Calculated properties

DFT-PBEsol gives Lu2Co2Ga (Immm) a net spin moment of 0.00 Bohr magnetons per atom.